| Formula | Space group | Method | Result |
|---|---|---|---|
| Sc<sub>5</sub>Pt<sub>2</sub>Sb | I4/mcm | r2SCAN meta-GGA | d<sub>NN</sub>(Sc–Pt) 2.78 Å; d<sub>NN</sub>(Sc–Sb) 3.07 Å |
| MgRh<sub>3</sub>O<sub>6</sub> | P2/m | r2SCAN meta-GGA | d<sub>NN</sub>(Rh–O) 1.86 Å; d<sub>NN</sub>(Mg–O) 2.13 Å |
| Cs<sub>3</sub>RbTh<sub>2</sub>Te<sub>6</sub> | C2/m | r²SCAN+rVV10 | d<sub>NN</sub>(Th–Te) 2.97 Å; d<sub>NN</sub>(Rb–Te) 3.53 Å; d<sub>NN</sub>(Cs–Te) 3.65 Å |
| TiCuGa | Cmcm | r2SCAN meta-GGA | d<sub>NN</sub>(Cu–Ga) 2.57 Å; d<sub>NN</sub>(Ti–Cu) 2.62 Å |
| Mg<sub>5</sub>Zn<sub>2</sub>In<sub>4</sub> | Pbam | r2SCAN meta-GGA | d<sub>NN</sub>(Zn–In) 2.78 Å; d<sub>NN</sub>(Mg–Zn) 2.79 Å; d<sub>NN</sub>(Mg–In) 3.09 Å |
| Mg<sub>2</sub>PdSn<sub>2</sub> | I4<sub>1</sub>/amd | r2SCAN meta-GGA | d<sub>NN</sub>(Mg–Pd) 2.73 Å; d<sub>NN</sub>(Pd–Sn) 2.77 Å |
| NdMg | Pm-3m | r2SCAN meta-GGA | d<sub>NN</sub>(Nd–Mg) 3.37 Å |
| Th<sub>2</sub>H<sub>2</sub>Se<sub>3</sub> | Immm | r2SCAN meta-GGA | d<sub>NN</sub>(Th–H) 2.19 Å; d<sub>NN</sub>(H–Se) 2.83 Å; d<sub>NN</sub>(Th–Se) 3.02 Å |
| CeSm<sub>5</sub>N<sub>6</sub> | C2/m | r2SCAN meta-GGA | d<sub>NN</sub>(Ce–N) 2.47 Å; d<sub>NN</sub>(Sm–N) 2.51 Å |
| Ba4SrMo3O12 | Immm | r²SCAN+U | d<sub>NN</sub>(Mo–O) 1.85 Å; d<sub>NN</sub>(Sr–O) 2.28 Å; d<sub>NN</sub>(Ba–O) 2.96 Å |
| Y<sub>3</sub>Ge<sub>4</sub> | Cmcm | r2SCAN meta-GGA | nearest-neighbour Ge–Ge distance 2.59 Å; d<sub>NN</sub>(Y–Ge) 2.91 Å |
| BaAuIn<sub>2</sub>Ga | I4mm | r2SCAN meta-GGA | d<sub>NN</sub>(Au–Ga) 2.58 Å; d<sub>NN</sub>(Au–In) 2.84 Å; d<sub>NN</sub>(Ba–Ga) 3.54 Å |